Relaxed structures from a DFT study of the reaction O-H* + O-Ti(OEt)3* → (O)2Ti(OEt)2* + EtOH (later ligand exchange; following O-H* + Ti(OEt)4 → O-Ti(OEt)3* + EtOH; the grafted Ti is bonded to one O of the surface) on amorphous SiO2 with 4.1 OH per nm²

They can include metastable forms, forms that only their symmetry keeps from distorting, and reference structures, such as a clean host or a free molecule. Many lattices were held, and may come from another functional. Learned potentials proposed many of the starting structures, and made any amorphous part.

A slab (6 C, 26 H, 63 O, 29 Si and 1 Ti atoms), relaxed in r2SCAN+rVV10 with the first 34 atoms held:
125
Lattice="12.0481 0 0 -0.1842 12.0409 0 0 0 27.5" pbc="T T F"
H 6.495 8.504 6
H 1.397 2.37 6.221
H 5.891 4.253 6.189
H 11.44 11.547 6.235
O 0.269 11.591 6.618
O 0.771 2.226 6.933
O 8.161 3.645 7.092
H 10.633 4.226 7.212
Si 6.606 3.958 7.436
Si 6.571 8.685 7.449
Si 0.771 0.764 7.654
O 7.192 10.182 7.743
H 2.94 4.14 7.884
Si 9.444 3.98 8.027
O 5.941 2.668 8.148
O 7.549 7.546 8.092
O 5.076 8.57 8.086
O 2.237 0.405 8.21
O 6.488 5.182 8.481
O 9.145 0.083 8.704
O 11.695 0.874 8.784
O 9.067 5.368 8.81
O 3.884 10.753 8.875
O 9.703 2.679 8.951
Si 7.654 6.183 8.968
Si 7.948 10.878 9
Si 3.326 0.06 9.347
Si 10.2 1.178 9.301
Si 4.285 9.267 9.312
O 8.806 9.659 9.647
O 2.968 8.441 9.835
O 6.863 11.426 10.101
O 5.329 9.28 10.562
O 2.308 11.819 10.685
Si 3.016 4.297 9.329
O 3.021 5.893 9.462
O 4.474 1.162 9.661
Si 5.368 2.514 9.671
O 4.382 3.744 9.993
O 1.8 3.601 10.15
O 7.311 6.42 10.534
Si 2.856 7.021 10.575
O 6.526 2.621 10.818
O 10.345 1.087 10.902
Si 9.199 9.467 11.212
O 1.413 6.793 11.279
O 11.72 3.269 11.545
O 10.691 9.981 11.479
O 4.136 7.032 11.586
Si 1.285 3.316 11.662
O 9 7.953 11.708
Si 7.112 11.486 11.706
O 9.044 3.176 11.777
Si 10.449 2.349 11.923
Si 4.962 8.407 11.914
O 7.967 0.857 12.045
Si 7.613 2.43 12.015
Si 7.651 7.082 11.961
Si 2.003 0.285 12.136
O 8.181 10.354 12.103
O 1.951 1.923 12.209
O 0.323 11.799 12.352
O 6.408 8.002 12.495
O 1.674 4.576 12.644
Si 1.164 6.129 12.743
O 5.868 11.324 12.731
Si 11.435 10.57 12.787
O 3.969 9.268 12.851
O 7.927 6.038 13.159
O 11.691 6.19 13.31
O 0.28 9.327 13.312
O 2.754 11.634 13.273
O 10.724 1.813 13.411
O 7.146 2.756 13.533
O 1.964 7.16 13.732
O 10.363 11.195 13.848
Si 3.368 10.287 13.958
H 2.57 2.585 14.444
Si 1.176 8.464 14.355
Si 5.961 11.279 14.383
Si 10.344 0.658 14.487
H 8.017 10.39 14.521
H 3.589 4.884 14.626
Si 8.248 6.448 14.713
O 9.687 7.217 14.714
O 8.787 0.943 14.839
Si 11.185 6.631 14.816
Si 7.424 1.844 14.88
H 4.787 3.6 14.856
O 2.293 9.496 14.889
O 7.126 10.247 14.867
O 4.569 10.699 14.941
O 6.256 0.729 14.962
H 7.001 8.28 15.156
C 3.896 4.068 15.285
C 2.798 3.038 15.413
O 7.096 7.341 15.384
O 0.123 7.805 15.399
O 8.425 5.091 15.604
O 11.309 0.7 15.765
H 9.363 4.928 15.822
O 11.19 5.342 15.783
O 1.598 3.623 15.9
H 3.085 2.235 16.102
H 7.613 3.702 16.051
O 7.343 2.767 16.186
H 11.311 1.491 16.347
H 4.168 4.482 16.259
H 2.702 6.543 16.673
Ti 0.242 4.241 16.826
O 11.212 2.867 17.363
C 2.56 6.905 17.696
H 1.811 7.699 17.684
H 9.354 2.134 17.795
H 3.51 7.324 18.039
O 0.901 5.203 18.167
C 10.193 2.594 18.329
H 9.328 4.575 18.335
H 2.889 4.982 18.631
C 2.129 5.773 18.603
H 10.593 1.861 19.04
C 9.744 3.85 19.042
H 10.575 4.317 19.577
H 1.976 6.129 19.629
H 8.961 3.607 19.765

A slab (6 C, 26 H, 63 O, 29 Si and 1 Ti atoms), relaxed in r2SCAN+rVV10 with the first 34 atoms held:
125
Lattice="12.0481 0 0 -0.1842 12.0409 0 0 0 27.5" pbc="T T F"
H 6.495 8.504 6
H 1.397 2.37 6.221
H 5.891 4.253 6.189
H 11.44 11.547 6.235
O 0.269 11.591 6.618
O 0.771 2.226 6.933
O 8.161 3.645 7.092
H 10.633 4.226 7.212
Si 6.606 3.958 7.436
Si 6.571 8.685 7.449
Si 0.771 0.764 7.654
O 7.192 10.182 7.743
H 2.94 4.14 7.884
Si 9.444 3.98 8.027
O 5.941 2.668 8.148
O 7.549 7.546 8.092
O 5.076 8.57 8.086
O 2.237 0.405 8.21
O 6.488 5.182 8.481
O 9.145 0.083 8.704
O 11.695 0.874 8.784
O 9.067 5.368 8.81
O 3.884 10.753 8.875
O 9.703 2.679 8.951
Si 7.654 6.183 8.968
Si 7.948 10.878 9
Si 3.326 0.06 9.347
Si 10.2 1.178 9.301
Si 4.285 9.267 9.312
O 8.806 9.659 9.647
O 2.968 8.441 9.835
O 6.863 11.426 10.101
O 5.329 9.28 10.562
O 2.308 11.819 10.685
Si 3.016 4.292 9.33
O 3.021 5.889 9.456
O 4.474 1.162 9.661
Si 5.368 2.513 9.671
O 4.384 3.744 9.993
O 1.805 3.591 10.154
O 7.31 6.419 10.533
Si 2.859 7.018 10.568
O 6.531 2.619 10.813
O 10.346 1.087 10.903
Si 9.199 9.467 11.213
O 1.416 6.79 11.27
O 10.69 9.982 11.488
O 11.725 3.265 11.553
O 4.141 7.027 11.576
Si 1.292 3.31 11.668
O 9.001 7.952 11.706
Si 7.111 11.486 11.705
O 9.045 3.174 11.781
Si 10.451 2.347 11.927
Si 4.963 8.402 11.911
O 7.966 0.856 12.046
Si 7.612 2.43 12.013
Si 7.652 7.082 11.96
Si 2.006 0.28 12.141
O 8.179 10.353 12.103
O 1.953 1.916 12.222
O 0.329 11.786 12.367
O 6.409 8.002 12.494
O 1.685 4.574 12.64
Si 1.172 6.126 12.734
O 5.866 11.322 12.729
Si 11.427 10.567 12.802
O 3.969 9.257 12.852
O 7.928 6.04 13.158
O 11.695 6.191 13.29
O 0.25 9.317 13.345
O 2.761 11.623 13.271
O 10.722 1.811 13.416
O 7.134 2.757 13.527
O 1.967 7.161 13.721
O 10.352 11.201 13.856
Si 3.369 10.276 13.959
Si 1.173 8.45 14.361
Si 5.959 11.276 14.38
Si 10.327 0.663 14.493
H 2.868 2.835 14.475
H 8.02 10.399 14.515
Si 8.246 6.455 14.711
O 9.692 7.216 14.706
O 8.77 0.952 14.837
Si 11.182 6.611 14.797
Si 7.404 1.851 14.877
O 2.289 9.487 14.889
O 7.131 10.254 14.865
O 4.572 10.686 14.941
O 6.242 0.728 14.961
H 7.009 8.297 15.147
O 7.103 7.359 15.38
O 0.14 7.758 15.411
C 2.761 2.914 15.562
O 8.41 5.101 15.608
O 11.159 5.299 15.732
O 11.276 0.701 15.784
H 1.948 0.937 15.839
O 1.536 3.585 15.819
H 9.351 4.919 15.799
H 3.578 3.542 15.937
H 3.718 1.046 15.999
H 7.59 3.709 16.047
C 2.772 1.55 16.214
O 7.32 2.775 16.182
H 11.273 1.486 16.375
H 2.729 6.359 16.439
Ti 0.218 4.231 16.793
H 2.669 1.639 17.3
O 11.208 2.872 17.405
C 2.978 6.329 17.504
H 3.547 5.416 17.7
H 3.617 7.187 17.726
H 9.349 2.178 17.89
O 0.854 5.295 18.06
H 1.17 7.305 18.177
H 9.331 4.644 18.286
C 10.194 2.665 18.391
C 1.726 6.376 18.353
C 9.754 3.963 19.032
H 10.594 1.973 19.142
H 1.971 6.323 19.42
H 10.591 4.46 19.528
H 8.978 3.766 19.777

A slab (6 C, 26 H, 63 O, 29 Si and 1 Ti atoms), relaxed in r2SCAN+rVV10 with the first 34 atoms held:
125
Lattice="12.0481 0 0 -0.1842 12.0409 0 0 0 27.5" pbc="T T F"
H 6.495 8.504 6
H 1.397 2.37 6.221
H 5.891 4.253 6.189
H 11.44 11.547 6.235
O 0.269 11.591 6.618
O 0.771 2.226 6.933
O 8.161 3.645 7.092
H 10.633 4.226 7.212
Si 6.606 3.958 7.436
Si 6.571 8.685 7.449
Si 0.771 0.764 7.654
O 7.192 10.182 7.743
H 2.94 4.14 7.884
Si 9.444 3.98 8.027
O 5.941 2.668 8.148
O 7.549 7.546 8.092
O 5.076 8.57 8.086
O 2.237 0.405 8.21
O 6.488 5.182 8.481
O 9.145 0.083 8.704
O 11.695 0.874 8.784
O 9.067 5.368 8.81
O 3.884 10.753 8.875
O 9.703 2.679 8.951
Si 7.654 6.183 8.968
Si 7.948 10.878 9
Si 3.326 0.06 9.347
Si 10.2 1.178 9.301
Si 4.285 9.267 9.312
O 8.806 9.659 9.647
O 2.968 8.441 9.835
O 6.863 11.426 10.101
O 5.329 9.28 10.562
O 2.308 11.819 10.685
Si 3.019 4.293 9.328
O 3.03 5.89 9.456
O 4.475 1.16 9.661
Si 5.369 2.512 9.672
O 4.383 3.741 9.995
O 1.802 3.597 10.147
O 7.311 6.42 10.534
Si 2.86 7.018 10.567
O 6.528 2.618 10.818
O 10.343 1.086 10.902
Si 9.198 9.467 11.213
O 1.412 6.79 11.26
O 11.72 3.267 11.542
O 10.688 9.981 11.485
O 4.137 7.03 11.582
Si 1.286 3.312 11.659
O 8.999 7.952 11.709
Si 7.11 11.486 11.707
O 9.042 3.175 11.781
Si 10.449 2.349 11.923
Si 4.961 8.405 11.913
O 7.965 0.855 12.049
Si 7.611 2.429 12.018
Si 7.651 7.081 11.961
Si 2.002 0.282 12.138
O 8.178 10.352 12.103
O 1.949 1.92 12.212
O 0.324 11.792 12.358
O 6.407 8 12.495
O 1.675 4.577 12.633
Si 1.164 6.129 12.724
O 5.866 11.321 12.73
O 3.967 9.264 12.85
Si 11.427 10.571 12.795
O 7.926 6.037 13.158
O 11.688 6.199 13.278
O 0.257 9.323 13.333
O 2.753 11.628 13.274
O 10.727 1.817 13.412
O 7.139 2.756 13.534
O 1.962 7.161 13.712
O 10.353 11.202 13.85
Si 3.367 10.282 13.958
H 2.815 2.788 14.375
Si 1.173 8.454 14.352
Si 5.959 11.275 14.383
Si 10.343 0.666 14.49
H 8.016 10.388 14.515
H 3.645 5.161 14.606
Si 8.25 6.442 14.713
O 9.693 7.207 14.712
O 8.788 0.957 14.846
Si 11.187 6.609 14.793
Si 7.417 1.847 14.884
H 4.927 3.969 14.885
O 2.29 9.487 14.886
O 7.127 10.246 14.865
O 4.569 10.692 14.94
O 6.255 0.725 14.963
H 7.003 8.274 15.159
C 3.986 4.366 15.274
C 2.965 3.253 15.354
O 7.102 7.336 15.388
O 0.138 7.765 15.4
O 8.427 5.085 15.601
O 11.193 5.296 15.726
O 11.313 0.698 15.764
O 1.702 3.74 15.789
H 9.368 4.904 15.792
H 3.285 2.472 16.054
H 7.601 3.703 16.057
O 7.325 2.77 16.188
H 11.376 1.492 16.337
H 4.182 4.794 16.261
Ti 0.341 4.288 16.759
H 2.423 6.536 17.137
O 11.407 2.876 17.379
H 9.485 2.284 17.766
O 0.96 5.379 18.02
H 0.626 8.035 18.036
C 1.982 6.366 18.129
C 10.341 2.694 18.317
H 9.609 4.731 18.286
C 1.416 7.653 18.684
H 2.206 8.407 18.745
H 2.768 5.965 18.779
H 10.667 1.944 19.047
C 9.961 3.986 19.006
H 10.811 4.404 19.553
H 9.15 3.804 19.715
H 1.009 7.497 19.685

A slab (6 C, 26 H, 63 O, 29 Si and 1 Ti atoms), relaxed in r2SCAN+rVV10 with the first 34 atoms held:
125
Lattice="12.0481 0 0 -0.1842 12.0409 0 0 0 27.5" pbc="T T F"
H 6.495 8.504 6
H 1.397 2.37 6.221
H 5.891 4.253 6.189
H 11.44 11.547 6.236
O 0.269 11.59 6.618
O 0.771 2.226 6.933
O 8.161 3.645 7.092
H 10.634 4.226 7.212
Si 6.606 3.958 7.436
Si 6.571 8.685 7.449
Si 0.771 0.764 7.654
O 7.192 10.182 7.744
H 2.94 4.14 7.884
Si 9.444 3.98 8.027
O 5.941 2.668 8.148
O 7.549 7.546 8.092
O 5.076 8.57 8.086
O 2.237 0.405 8.21
O 6.488 5.182 8.481
O 9.145 0.083 8.704
O 11.695 0.874 8.784
O 9.067 5.368 8.81
O 3.884 10.753 8.875
O 9.703 2.679 8.951
Si 7.654 6.183 8.968
Si 7.948 10.878 9
Si 3.326 0.06 9.346
Si 10.2 1.178 9.301
Si 4.285 9.267 9.312
O 8.806 9.659 9.647
O 2.968 8.441 9.835
O 6.863 11.426 10.101
O 5.329 9.28 10.562
O 2.308 11.819 10.685
Si 3.014 4.29 9.329
O 3.011 5.886 9.46
O 4.473 1.162 9.661
Si 5.366 2.514 9.67
O 4.383 3.745 9.993
O 1.804 3.577 10.142
O 7.314 6.418 10.535
Si 2.854 7.019 10.569
O 6.531 2.616 10.808
O 10.346 1.089 10.903
Si 9.197 9.468 11.214
O 1.409 6.8 11.27
O 11.723 3.271 11.545
O 10.684 9.989 11.498
O 4.137 7.026 11.576
Si 1.29 3.309 11.658
O 9.001 7.953 11.71
Si 7.108 11.486 11.705
O 9.041 3.176 11.778
Si 10.45 2.354 11.922
Si 4.962 8.399 11.91
Si 7.609 2.43 12.01
Si 7.654 7.08 11.963
Si 2.004 0.278 12.141
O 7.963 0.856 12.052
O 8.174 10.351 12.104
O 1.947 1.915 12.219
O 0.328 11.784 12.375
O 6.407 7.995 12.496
O 1.693 4.578 12.619
Si 1.174 6.125 12.732
O 5.861 11.316 12.723
Si 11.415 10.576 12.815
O 3.968 9.255 12.851
O 7.936 6.038 13.161
O 11.701 6.175 13.302
O 2.762 11.622 13.27
O 10.724 1.828 13.415
O 0.227 9.322 13.37
O 7.122 2.766 13.517
O 1.966 7.169 13.714
O 10.337 11.223 13.861
Si 3.368 10.274 13.957
H 2.991 2.936 14.325
Si 1.168 8.45 14.365
Si 5.958 11.272 14.373
Si 10.321 0.689 14.497
H 8.02 10.394 14.496
Si 8.257 6.439 14.717
O 9.705 7.195 14.724
Si 11.195 6.591 14.813
O 6.24 0.726 14.946
O 8.77 0.998 14.853
Si 7.384 1.867 14.873
O 2.287 9.489 14.887
O 7.134 10.255 14.859
O 4.573 10.683 14.939
H 7.015 8.28 15.145
C 2.919 3.066 15.409
O 7.114 7.345 15.387
O 0.152 7.744 15.422
O 8.416 5.081 15.607
H 3.779 3.663 15.734
O 1.742 3.824 15.666
O 11.283 0.721 15.78
H 2.008 1.148 15.792
H 9.348 4.909 15.841
O 11.189 5.281 15.754
H 3.783 1.168 15.903
C 2.873 1.733 16.119
H 7.552 3.713 16.058
O 7.238 2.79 16.171
H 11.365 1.521 16.343
H 2.951 6.377 16.383
Ti 0.413 4.302 16.724
H 2.807 1.872 17.203
O 11.622 2.847 17.434
C 3.207 6.289 17.442
H 3.722 5.337 17.595
H 3.9 7.097 17.692
H 9.031 2.424 17.998
O 1.034 5.358 18.001
H 1.465 7.343 18.172
C 1.97 6.38 18.309
C 11.071 2.514 18.711
H 9.508 3.999 18.659
H 11.185 1.432 18.841
C 9.615 2.916 18.779
H 2.226 6.28 19.37
H 11.66 3.014 19.488
H 9.192 2.641 19.749

A slab (6 C, 26 H, 63 O, 29 Si and 1 Ti atoms), relaxed in r2SCAN+rVV10 with the first 34 atoms held:
125
Lattice="12.0481 0 0 -0.1842 12.0409 0 0 0 27.5" pbc="T T F"
H 6.495 8.504 6
H 1.397 2.37 6.221
H 5.891 4.253 6.189
H 11.44 11.547 6.236
O 0.269 11.59 6.618
O 0.771 2.226 6.933
O 8.161 3.645 7.092
H 10.634 4.226 7.212
Si 6.606 3.958 7.436
Si 6.571 8.685 7.449
Si 0.771 0.764 7.654
O 7.192 10.182 7.744
H 2.94 4.14 7.884
Si 9.444 3.98 8.027
O 5.941 2.668 8.148
O 7.549 7.546 8.092
O 5.076 8.57 8.086
O 2.237 0.405 8.21
O 6.488 5.182 8.481
O 9.145 0.083 8.704
O 11.695 0.874 8.784
O 9.067 5.368 8.81
O 3.884 10.753 8.875
O 9.703 2.679 8.951
Si 7.654 6.183 8.968
Si 7.948 10.878 9
Si 3.326 0.06 9.346
Si 10.2 1.178 9.301
Si 4.285 9.267 9.312
O 8.806 9.659 9.647
O 2.968 8.441 9.835
O 6.863 11.426 10.101
O 5.329 9.28 10.562
O 2.308 11.819 10.685
Si 3.022 4.297 9.329
O 3.03 5.894 9.452
O 4.473 1.163 9.661
Si 5.369 2.513 9.671
O 4.388 3.745 9.993
O 1.811 3.603 10.159
O 7.317 6.417 10.536
Si 2.86 7.017 10.568
O 6.529 2.616 10.815
O 10.352 1.092 10.902
Si 9.198 9.468 11.214
O 1.415 6.78 11.266
O 11.726 3.278 11.54
O 10.686 9.99 11.49
O 4.138 7.029 11.58
Si 1.292 3.317 11.669
O 9.003 7.953 11.709
Si 7.112 11.489 11.705
O 9.044 3.183 11.764
Si 10.452 2.362 11.912
Si 4.964 8.402 11.912
O 7.976 0.857 12.04
Si 7.618 2.43 12.009
Si 7.656 7.08 11.964
Si 2.004 0.282 12.139
O 8.175 10.351 12.103
O 1.948 1.92 12.22
O 0.326 11.792 12.373
O 6.41 8 12.492
O 1.678 4.574 12.656
Si 1.168 6.13 12.736
O 5.866 11.333 12.727
Si 11.42 10.575 12.806
O 3.971 9.261 12.851
O 7.932 6.045 13.169
O 11.693 6.189 13.299
O 2.759 11.628 13.271
O 10.721 1.834 13.404
O 0.241 9.326 13.353
O 7.153 2.755 13.526
O 1.961 7.172 13.714
O 10.341 11.214 13.855
Si 3.37 10.28 13.957
Si 1.169 8.456 14.364
Si 5.96 11.283 14.378
Si 10.337 0.687 14.481
H 8.025 10.419 14.516
H 2.497 2.669 14.646
Si 8.242 6.473 14.723
O 9.696 7.218 14.722
O 8.78 0.941 14.843
Si 11.186 6.609 14.81
Si 7.418 1.85 14.877
O 2.287 9.496 14.887
O 7.135 10.263 14.86
O 4.573 10.693 14.937
O 6.249 0.733 14.96
H 7.022 8.338 15.13
O 7.104 7.399 15.367
O 0.139 7.764 15.415
O 8.377 5.13 15.64
C 2.353 2.675 15.731
O 11.167 5.304 15.748
O 11.285 0.796 15.773
H 11.941 1.524 15.822
H 9.305 4.955 15.885
H 2.202 0.535 15.953
O 0.957 2.904 15.975
H 7.582 3.716 16.042
H 3.844 1.184 16.118
H 2.924 3.516 16.143
O 7.33 2.777 16.178
C 2.791 1.368 16.347
Ti 0.002 4.138 16.908
H 2.672 1.39 17.434
H 9.37 1.87 17.675
O 10.765 3.351 17.82
O 1.105 5.095 17.914
H 11.713 7.339 18.282
C 9.86 2.463 18.454
H 8.275 3.911 18.616
H 2.023 6.686 18.786
C 1.195 6.001 18.999
H 10.442 1.784 19.087
C -0.103 6.761 19.18
C 8.845 3.24 19.262
H 11.12 6.07 19.378
H 8.142 2.549 19.734
H 1.449 5.431 19.901
H 9.335 3.826 20.043
H -0.024 7.451 20.024

A slab (6 C, 26 H, 63 O, 29 Si and 1 Ti atoms), relaxed in r2SCAN+rVV10 with the first 34 atoms held:
125
Lattice="12.0481 0 0 -0.1842 12.0409 0 0 0 27.5" pbc="T T F"
H 6.495 8.504 6
H 1.397 2.37 6.221
H 5.891 4.253 6.189
H 11.44 11.547 6.236
O 0.269 11.59 6.618
O 0.771 2.226 6.933
O 8.161 3.645 7.092
H 10.634 4.226 7.212
Si 6.606 3.958 7.436
Si 6.571 8.685 7.449
Si 0.771 0.764 7.654
O 7.192 10.182 7.744
H 2.94 4.14 7.884
Si 9.444 3.98 8.027
O 5.941 2.668 8.148
O 7.549 7.546 8.092
O 5.076 8.57 8.086
O 2.237 0.405 8.21
O 6.488 5.182 8.481
O 9.145 0.083 8.704
O 11.695 0.874 8.784
O 9.067 5.368 8.81
O 3.884 10.753 8.875
O 9.703 2.679 8.951
Si 7.654 6.183 8.968
Si 7.948 10.878 9
Si 3.326 0.06 9.346
Si 10.2 1.178 9.301
Si 4.285 9.267 9.312
O 8.806 9.659 9.647
O 2.968 8.441 9.835
O 6.863 11.426 10.101
O 5.329 9.28 10.562
O 2.308 11.819 10.685
Si 3.021 4.292 9.318
O 3.06 5.891 9.407
O 4.468 1.16 9.655
Si 5.355 2.512 9.659
O 4.379 3.741 9.994
O 1.806 3.586 10.127
O 7.345 6.417 10.545
Si 2.863 7.003 10.529
O 6.514 2.604 10.789
O 10.332 1.105 10.904
O 1.389 6.748 11.155
Si 9.176 9.498 11.239
O 11.719 3.289 11.499
Si 1.287 3.311 11.641
O 4.131 7.007 11.555
O 10.618 10.085 11.627
O 8.995 3.213 11.694
O 9.004 7.978 11.732
Si 7.076 11.498 11.705
Si 10.412 2.416 11.864
Si 4.958 8.38 11.9
Si 7.586 2.447 11.989
Si 7.673 7.075 11.984
Si 1.995 0.27 12.14
O 7.929 0.868 12.075
O 8.127 10.358 12.116
O 1.936 1.912 12.207
O 0.32 11.797 12.436
O 6.397 7.966 12.495
O 1.699 4.585 12.591
Si 1.146 6.13 12.636
O 5.807 11.306 12.688
O 3.95 9.233 12.829
Si 11.35 10.664 12.954
O 7.983 6.049 13.19
O 11.678 6.149 13.203
O 2.744 11.604 13.277
O 10.612 1.961 13.38
O 7.083 2.821 13.48
O 1.913 7.23 13.568
O 0.06 9.37 13.568
Si 3.339 10.23 13.945
O 10.366 11.421 14.039
Si 5.907 11.274 14.338
H 3.133 3.303 14.417
Si 1.102 8.41 14.375
Si 10.257 0.925 14.571
H 8.022 10.571 14.581
Si 7.25 1.919 14.846
Si 11.312 6.33 14.804
Si 8.275 6.372 14.776
O 6.144 0.744 14.853
O 8.679 1.116 14.911
O 9.809 6.881 14.912
O 2.249 9.446 14.863
O 7.128 10.326 14.85
O 4.549 10.64 14.922
H 1.292 1.792 14.995
O 1.275 2.747 15.139
H 7.167 8.36 15.074
C 2.63 3.22 15.385
O 7.243 7.444 15.38
O 0.217 7.533 15.421
O 11.546 4.911 15.52
O 8.13 5.018 15.652
O 11.176 1.409 15.796
H 2.504 4.224 15.795
H 3.464 1.299 15.891
H 7.177 3.758 16.015
O 6.903 2.818 16.123
H 8.884 4.642 16.167
C 3.363 2.3 16.327
Ti 11.543 3.227 16.314
H 4.378 2.669 16.499
O 9.879 3.51 17.048
H 2.838 2.222 17.281
H 8.684 1.942 17.631
O 0.455 3.262 17.811
C 9.319 2.705 18.09
H 1.092 5.871 18.114
H 11.393 5.704 18.354
H 7.698 4.059 18.508
H 10.134 2.192 18.619
C 0.323 5.489 18.79
C 8.52 3.572 19.036
C 0.496 4.003 19.021
H 1.464 3.791 19.491
H 9.152 4.342 19.486
H 11.76 3.617 19.686
H 0.403 6.023 19.741
H 8.096 2.959 19.836

A slab (6 C, 26 H, 63 O, 29 Si and 1 Ti atoms), relaxed in r2SCAN+rVV10 with the first 34 atoms held:
125
Lattice="12.0481 0 0 -0.1842 12.0409 0 0 0 27.5" pbc="T T F"
H 6.495 8.504 6
H 1.397 2.37 6.221
H 5.891 4.253 6.189
H 11.44 11.547 6.236
O 0.269 11.59 6.618
O 0.771 2.226 6.933
O 8.161 3.645 7.092
H 10.634 4.226 7.212
Si 6.606 3.958 7.436
Si 6.571 8.685 7.449
Si 0.771 0.764 7.654
O 7.192 10.182 7.744
H 2.94 4.14 7.884
Si 9.444 3.98 8.027
O 5.941 2.668 8.148
O 7.549 7.546 8.092
O 5.076 8.57 8.086
O 2.237 0.405 8.21
O 6.488 5.182 8.481
O 9.145 0.083 8.704
O 11.695 0.874 8.784
O 9.067 5.368 8.81
O 3.884 10.753 8.875
O 9.703 2.679 8.951
Si 7.654 6.183 8.968
Si 7.948 10.878 9
Si 3.326 0.06 9.346
Si 10.2 1.178 9.301
Si 4.285 9.267 9.312
O 8.806 9.659 9.647
O 2.968 8.441 9.835
O 6.863 11.426 10.101
O 5.329 9.28 10.562
O 2.308 11.819 10.685
Si 3.015 4.29 9.328
O 3.013 5.886 9.46
O 4.473 1.162 9.661
Si 5.367 2.513 9.67
O 4.384 3.744 9.993
O 1.803 3.578 10.141
O 7.315 6.419 10.534
Si 2.855 7.019 10.569
O 6.531 2.615 10.809
O 10.345 1.089 10.903
Si 9.197 9.469 11.215
O 1.408 6.8 11.267
O 11.723 3.271 11.542
O 10.682 9.993 11.5
O 4.138 7.026 11.577
Si 1.289 3.31 11.657
O 9.002 7.954 11.71
Si 7.108 11.486 11.705
O 9.041 3.176 11.777
Si 10.45 2.354 11.922
Si 4.963 8.4 11.911
Si 7.61 2.43 12.011
Si 7.655 7.08 11.963
Si 2.004 0.28 12.14
O 7.963 0.855 12.052
O 8.173 10.351 12.104
O 1.949 1.918 12.218
O 0.327 11.789 12.374
O 6.408 7.996 12.495
O 1.689 4.58 12.616
Si 1.171 6.128 12.729
O 5.86 11.317 12.723
Si 11.416 10.581 12.815
O 3.969 9.254 12.852
O 7.936 6.038 13.161
O 11.698 6.181 13.297
O 2.762 11.622 13.269
O 10.726 1.83 13.414
O 0.23 9.327 13.366
O 7.122 2.766 13.518
O 1.963 7.171 13.711
O 10.341 11.226 13.866
Si 3.369 10.275 13.957
H 3.021 3.009 14.295
Si 1.168 8.454 14.362
Si 5.96 11.272 14.373
Si 10.324 0.693 14.5
H 8.019 10.389 14.49
Si 8.255 6.441 14.717
O 9.701 7.2 14.721
Si 11.192 6.598 14.808
O 6.244 0.724 14.946
O 8.774 1.001 14.854
Si 7.386 1.867 14.874
O 2.288 9.489 14.887
O 7.135 10.253 14.858
O 4.573 10.684 14.939
H 7.016 8.282 15.145
C 2.937 3.118 15.38
O 7.112 7.347 15.385
O 0.149 7.749 15.417
O 1.753 3.86 15.643
O 8.416 5.084 15.608
H 2.036 1.186 15.72
H 3.79 3.713 15.726
O 11.189 5.289 15.749
O 11.287 0.731 15.782
H 3.81 1.214 15.844
H 9.348 4.912 15.842
C 2.895 1.769 16.064
H 7.552 3.715 16.059
O 7.238 2.792 16.172
H 11.38 1.535 16.336
H 2.881 6.466 16.297
Ti 0.432 4.333 16.716
H 2.821 1.888 17.15
O 11.655 2.874 17.432
C 3.157 6.452 17.356
H 3.739 5.546 17.546
H 3.795 7.318 17.552
H 9.059 2.485 17.983
O 1.052 5.412 17.976
H 1.364 7.425 18.073
C 1.928 6.5 18.237
C 11.094 2.55 18.706
H 9.544 4.052 18.657
H 11.197 1.467 18.84
C 9.642 2.968 18.77
H 2.201 6.451 19.297
H 11.686 3.045 19.486
H 9.212 2.689 19.735
